Calculated properties

1. bare W(110) slab, surface W atom (bonded to H and 10 W, and to Si of the adsorbate; level with the adsorbate-free surface's top heavy atom; one of 2 alike) beside reacted SiH3Cl (split into SiH3 (on W) and Cl (on W)), at a coverage of 0.88/nm²: r2SCAN+rVV10 (remark: other products may be lower) r(W-H) 1.85 angstrom, shortest W-W bond distance 2.70 angstrom, longest W–W bond 3.24 angstrom, interatomic distance of the W-Si bond (substrate to adsorbate) 2.49 angstrom